| formula | system | theory | remark | result |
|---|---|---|---|---|
| gaseous WOCl4(NHMe2) | name: tetrachloro(dimethylamine)oxotungsten | r2SCAN-D4//ωB97X-D3(BJ) | not checked against measurements | vertical ionization energy 9.90 eV; adiabatic ionization energy (the cation is in loosely held pieces) 8.46 eV; vertical electron affinity 2.76 eV; adiabatic electron affinity 3.04 eV; anion vertical detachment energy 3.21 eV |
| chlorine substituting for oxygen in amorphous indium zinc oxide with In:Zn = 1:2 | on a fourfold-coordinated O site with Zn (2.02, 2.04 Å) and In (2.09, 2.16 Å) neighbors in the defect-free host | DD-PBE0 | a learned potential made the glass; not checked against measurements; one site in one model | transition level below conduction band (+1/-1) -0.98 eV |
| decomposition of surface-bound RuOF4 to surface-bound RuF4 and oxygen adatom on Ru(0001) | - | optB88-vdW//rev-vdW-DF2 | this method puts whole depositions too far uphill | reaction energy (each species adsorbed separately) -0.83 eV |
| polar orthorhombic (Pca21) HfO2 with La on 12.5% of the cation sites and W on 6.25% of the cation sites | zero stress, single Hf26La4W2O64 SQS, single domain, axis 1 ∥ long axis, axis 3 ∥ P (fluorite reference) | r²SCAN | not checked against measurements | piezoelectric constant d33 -4.2 pm/V; piezoelectric constant d31 -12.7 pm/V; piezoelectric constant d32 1.6 pm/V; piezoelectric constant d15 -7.7 pm/V; piezoelectric constant d24 3.0 pm/V; piezoelectric constant d33,f of a clamped film (along c) -5.96 pm/V |
| W_2/θ-TaN(0001):NH (1 ML, on the next N sites) | - | GGA-PBEsol | an idealized termination; the same calculation in r2SCAN+rVV10 missed its lab check; reactions weren't searched for, so a lower one may exist | energy of a form that breaks surface bonds, relative to the lowest intact form -1.89 eV |
| reaction TiCl4* + SiI3* → TiCl3* + SiClI3* on Si-terminated TiSi(210) (axes b < c < a) | - | RPBE//rev-vdW-DF2 | an adsorbate has partly split; close to its periodic image, so may depend on the cell's size; only an estimate, as no saddle converged | activation barrier from the separately adsorbed reactants 1.60 eV |
| polar dissociation of an isolated ZrF3(OH) molecule to ZrF2(OH)⁺ and F⁻ by electron impact | - | CCSD(T)//ωB97X-D3(BJ) | not checked against measurements | thermochemical threshold energy at 0 K 10.77 eV |
| clean Ir(111) | F atom (bonded to Si; one of 2 alike) of intact adsorbed SiF2, 0.98 nm⁻² coverage | RPBE ΔSCF on r2SCAN+rVV10 geometries | its lab check passed, but had no case like this | core-level F 1s binding energy (from the Fermi level, calibrated to one measured line) 684.96 eV |